DFT results

| compound | space group | system | theory | remark | result |
|---|---|---|---|---|---|
| SrFe2SiP | I4mm | on the lattice of CaFe2SiP | DFT-HSE06 | without LO-TO splitting | highest-frequency Γ mode without LO–TO splitting 467 cm-1 |
| Ba-Mg-Ga compound BaMgGa₃ | I4̄m2 | - | r2SCAN+rVV10 | - | enthalpy of formation -0.46 eV per atom |
| titanium niobium carbide (TiNb₂C₂) | Immm | - | DFT-PBEsol | - | density of states within about 0.2 eV of the Fermi energy 0.476 states/eV per atom |
| FeRh2In | P4/mmm | - | DFT-HSE06 | without LO-TO splitting | highest-frequency Γ mode without LO–TO splitting 259 cm-1 |